Simulation summary

| Formula | Symmetry | Case | Theory | Atomic volume [Å³ per atom] |
|---|---|---|---|---|
| Ag2CuAl9 | #123 | under biaxial strain of +2.4% in the (001) plane | PBEsol | 16 |